compound; space group; system; method; shortest Pd–Pd distance [Å]; d_min(Pd–Al) [Å]; shortest Al–Al distance [Å]
Al; Fm-3m, No. 225; randomly placed Pd atoms on Al sites, 2.9 for every 100 atomic sites of the perfect crystal; GGA-PBEsol; 3.00; 2.69; 2.71